Computed values

PBEsol on HSE06 bands with spin–orbit coupling gives AlPSi (space group P3m1, trigonal) (-4.5% uniaxial strain along [0001]) (remark: doubtful) a directionally averaged hole mobility at 300 K of 579.7 cm2/V·s and a mean transverse hole mobility μ_h (⊥ loading axis, T = 300 K) of 264.7 cm2/V·s. PBEsol on HSE06 bands with spin–orbit coupling predicts that w-InN (+1.5% shear strain between [1-100] and [0001]) has a directionally averaged hole mobility at 300 K of 63.14 cm2/V·s. Experimentally, unstrained InN (wurtzite, P63mc) has a hole mobility of 30 cm²/(V s) (300 K). PBEsol on HSE06 bands with spin–orbit coupling gives C3Si2Ti (space group P3m1, trigonal) (at 20 GPa) a directionally averaged hole mobility at 300 K of 263.2 cm2/V·s and a c-axis μ_p at 300 K of 335.9 cm2/V·s. PBEsol on HSE06 bands with spin–orbit coupling gives TiSiC2 (space group R3m) (at 4.5 GPa) a directionally averaged hole mobility at 300 K of 53.84 cm2/V·s, a 300 K ab-plane hole mobility μ_h of 35.37 cm2/V·s and a c-axis μ_p at 300 K of 90.77 cm2/V·s.